Compound  Symmetry  Case  Functional  Result
rhombohedral Sn₂GePb₂  R3m, #160  -  MACE-MPA-0 (machine-learned potential)  VRH shear modulus G 8.37 GPa; Young's modulus E in the Hill approximation 23.13 GPa; C11 44.66 GPa; C12 25.95 GPa; C13 25.83 GPa; C33 46.87 GPa
monoclinic CrMoB₈  C2/m, #12  -  PET-OMat-S (machine-learned potential)  VRH shear modulus G 230.1 GPa; Young's modulus E in the Hill approximation 531.4 GPa
monoclinic MgBe₃O₄  Pm, #6  -  DFT (PBEsol)  VRH shear modulus G 89.73 GPa; Young's modulus E in the Hill approximation 231.2 GPa; Poisson's ratio (Voigt–Reuss–Hill average) 0.288; polycrystalline longitudinal sound velocity 10.07 km/s; vt (polycrystal) 5.494 km/s
tetragonal Pd₂BaPSb  P4mm, #99  -  DFT (PBEsol)  VRH shear modulus G 30.62 GPa; Young's modulus E in the Hill approximation 78.90 GPa; C11 140.1 GPa; C12 35.63 GPa; C13 40.59 GPa; C33 71.27 GPa
half-Heusler SnNiTh  -  -  SevenNet-l3i5 (machine-learned potential)  VRH shear modulus G 34.51 GPa; Young's modulus E in the Hill approximation 94.55 GPa; C11 208.4 GPa; C12 77.22 GPa; C44 21.79 GPa; Poisson's ratio (Voigt–Reuss–Hill average) 0.370
tetragonal Cd₄YSbO₄  P4/mmm, #123  in the unit cell of YCd₄AsO₄  SevenNet-l3i5 (machine-learned potential)  VRH shear modulus G 19.82 GPa; Young's modulus E in the Hill approximation 55.77 GPa; C11 159.7 GPa; C12 89.98 GPa; C13 73.87 GPa; C33 122.1 GPa
orthorhombic ordered Hf₀.₂₅Zr₀.₅Ti₀.₂₅Si₂  Amm2, #38  -  MACE-MPA-0 (machine-learned potential)  VRH shear modulus G 100.8 GPa; Young's modulus E in the Hill approximation 244.9 GPa
rhombohedral K₄PBr  R3̄m, #166  -  PET-OMAD-S (machine-learned potential)  VRH shear modulus G 6.83 GPa; Young's modulus E in the Hill approximation 16.82 GPa; C11 22.54 GPa; C12 7.78 GPa; C13 5.47 GPa; C33 14.50 GPa
B2 RhMg  -  -  MACE-MPA-0 (machine-learned potential)  VRH shear modulus G 57.23 GPa; Young's modulus E in the Hill approximation 145.7 GPa; C11 162.8 GPa; C12 78.62 GPa; C44 70.28 GPa; Poisson's ratio (Voigt–Reuss–Hill average) 0.273
LaIn3  Pm-3m  -  DFT (PBEsol)  VRH shear modulus G 33.59 GPa; Young's modulus E in the Hill approximation 84.93 GPa; C11 99.77 GPa; C12 40.10 GPa; C44 36.36 GPa; Poisson's ratio (Voigt–Reuss–Hill average) 0.264
GaAlN2  P3m1  on the lattice of InAlN2  DFT (PBEsol)  VRH shear modulus G 97.51 GPa; Young's modulus E in the Hill approximation 213.6 GPa; C11 237.0 GPa; C12 30.86 GPa; C13 9.09 GPa
hexagonal ScSrGeH  P6̄m2, #187  -  DFT (PBEsol)  VRH shear modulus G 30.74 GPa; Young's modulus E in the Hill approximation 77.62 GPa; Poisson's ratio (Voigt–Reuss–Hill average) 0.263; polycrystalline longitudinal sound velocity 4.753 km/s; vt (polycrystal) 2.697 km/s; Debye temperature (elastic) 327.5 K
monoclinic ordered Hf₀.₅Ti₀.₅MoSi₂  Pm, #6  -  PET-OMat-S (machine-learned potential)  VRH shear modulus G 84.59 GPa; Young's modulus E in the Hill approximation 218.5 GPa; Poisson's ratio (Voigt–Reuss–Hill average) 0.291; polycrystalline longitudinal sound velocity 6.261 km/s; vt (polycrystal) 3.397 km/s; Debye temperature (elastic) 457.3 K
rhombohedral Co₂Cu₂Ag  R3m, #160  -  PET-OMat-S (machine-learned potential)  VRH shear modulus G 51.15 GPa; Young's modulus E in the Hill approximation 137.0 GPa; C11 245.2 GPa; C12 121.0 GPa; C13 79.17 GPa; C33 234.3 GPa
Sr2AgGaO4  P4/mmm  -  MACE-MPA-0 (machine-learned potential)  VRH shear modulus G 33.22 GPa; Young's modulus E in the Hill approximation 88.54 GPa; C11 161.9 GPa; C12 54.41 GPa; C13 51.21 GPa; C33 156.7 GPa
trigonal ZnCd₂CuO₄  P3m1, #156  -  PET-OMat-S (machine-learned potential)  VRH shear modulus G 19.67 GPa; Young's modulus E in the Hill approximation 55.39 GPa; C11 126.6 GPa; C12 83.50 GPa; C13 83.89 GPa; C33 152.4 GPa